Crystal; Space group; Functional; Remark; Result
Zn4P6ON12; I-43m, #217; hybrid DFT (HSE06); -; calculated electronic band gap 4.6 eV
Ba3Sn5; Cmcm, #63; DFT (r2SCAN); metallic, and in good metals electrons carry most of the heat; "ratio of bulk to shear moduli (K/G) 1.64; longitudinal speed of sound 3.16 km/s; shear wave velocity 1.83 km/s; average elastic wave velocity v_m 2.03 km/s; Θ_D 184 K; glass limit of κ_lat 0.35 W/m·K"
BaGaWO5; C2/c, #15; r²SCAN+U; -; "energy above the hull (EAH) 92 meV atom⁻¹; calculated density 6.80 g/cc"
Y5Zn2Sn; I4/mcm, #140; DFT (r2SCAN); -; "number of 5p electrons per tin atom in filled states 3.3; centre of gravity of the occupied Sn 5p states with respect to the Fermi energy -2.01 eV"
C5H11Cl2N3; P21, #4; r²SCAN+rVV10; -; "energy above the hull (EAH) 139 meV atom⁻¹; energy of cohesion 4.20 eV atom⁻¹; calculated density 1.49 g/cc"
LaMgCuGe2; I-4m2, #119; DFT (r2SCAN); -; "size of the Mg NMR quadrupolar coupling C_Q 3.56 MHz; highest NQR transition frequency for Mg 1.07 MHz; main component V_zz of the EFG tensor at Cu -0.67 ×10²¹ V/m²; Cu-site field-gradient asymmetry parameter 0.00; size of the Cu NMR quadrupolar coupling C_Q 3.58 MHz; highest NQR transition frequency for Cu 1.79 MHz"
GdRuO3 perovskite; -; DFT (r2SCAN); -; ΔE_f -2.4 eV atom⁻¹
RbLiB2Cl8; R-3; DFT (r2SCAN); -; calculated smallest direct band-gap energy E_g,dir 6.77 eV